At the PET-MAD-S 1.6 (machine-learned potential) level, Li2MgSiS4 (I-4) ((001) in-plane biaxial strain of -1%) shows an E(ε) − E(0) of 0.536 meV atom⁻¹ and a mean in-plane stress σ∥ (positive = tensile) of -0.430 GPa.
At the DFT-LDA level, β-HgS (F-43m) (-1.2% uniaxial strain along [111]) shows an E(ε) − E(0) of 0.594 meV atom⁻¹ and a σ (uniaxial, tension positive) of -0.648 GPa.
According to PET-OMat-S (machine-learned potential), CaPt2Au4 (I4/mmm) (uniaxial strain ∥ [110]: -2.4%) has an E(ε) − E(0) of 5.784 meV atom⁻¹ and a σ (uniaxial, tension positive) of -4.131 GPa.
At the r2SCAN meta-GGA level, 9R-BaSiO3 (+1.5% equibiaxial strain in (0001), other strain components zero) (remark: doubtful: two programs disagree under PBEsol) shows an E(ε) − E(0) of 5.411 meV atom⁻¹.
According to EAM (force field), L12 TaCo3 (Pm-3m) (strained +0.75% in shear between [001] and [110]) has an E(ε) − E(0) of 0.249 meV atom⁻¹ and a τ_shear of 0.862 GPa.
At the GGA-PBEsol level, NbAs (I4_1md) (uniaxial strain ∥ [110]: -2.25%) shows an E(ε) − E(0) of 8.914 meV atom⁻¹ and a σ (uniaxial, tension positive) of -7.847 GPa.
At the PET-OMAD-S+D3(BJ) (machine-learned potential) level, SrTlO6I (P312) (uniaxial strain ∥ [1-100]: -3%) shows an E(ε) − E(0) of 3.813 meV atom⁻¹ and a σ (uniaxial, tension positive) of -2.535 GPa.
At the r²SCAN+D3(BJ) level, ε-InSe (ε = +3.6% along [11-20], all other strain components zero) shows an E(ε) − E(0) of 7.731 meV atom⁻¹ and a σ (uniaxial, tension positive) of 2.288 GPa.
According to WC, Sr2CuO2I (R-3m) (-2.4% biaxial strain in the (0001) plane) has an E(ε) − E(0) of 8.950 meV atom⁻¹ and a mean in-plane stress σ∥ (positive = tensile) of -2.624 GPa.
According to SevenNet-l3i5 (machine-learned potential), Nb5Cr (Cmmm) ((001) in-plane biaxial strain of +2%) has an E(ε) − E(0) of 6.781 meV atom⁻¹ and a mean in-plane stress σ∥ (positive = tensile) of 3.083 GPa.
At the PET-MAD-S 1.6 (machine-learned potential) level, SnGeSe2 (C2/m) (uniaxial strain ∥ [0001]: -1%) shows an E(ε) − E(0) of 0.391 meV atom⁻¹ and a σ (uniaxial, tension positive) of -0.511 GPa.
According to r2SCAN meta-GGA, NbMoCr3C2 (Cm) (-1% uniaxial strain along [001]) has an E(ε) − E(0) of 0.614 meV atom⁻¹ and a σ (uniaxial, tension positive) of -1.641 GPa.
At the SevenNet-l3i5 (machine-learned potential) level, Ti2Nb2MoNi (P4mm) ((110) in-plane biaxial strain of -1.5%) shows an E(ε) − E(0) of 3.080 meV atom⁻¹ and a mean in-plane stress σ∥ (positive = tensile) of -2.111 GPa.
According to PET-OMat-S+D3(BJ) (machine-learned potential), 87R-SiC ((11-20) in-plane biaxial strain of -1.2%) has an E(ε) − E(0) of 5.291 meV atom⁻¹ and a mean in-plane stress σ∥ (positive = tensile) of -6.893 GPa.
At the GGA-PBEsol level, AuCu (Pm-3m) ((001) in-plane biaxial strain of +2.4%) (remark: doubtful: the k-mesh, or the interpolation on it, may be too coarse) shows an E(ε) − E(0) of -1.078 meV atom⁻¹.
According to MACE-MPA-0 (machine-learned potential), In2GaAlSb4 (Amm2) (+0.5% biaxial strain in the (001) plane) has an E(ε) − E(0) of 0.275 meV atom⁻¹ and a mean in-plane stress σ∥ (positive = tensile) of 0.267 GPa.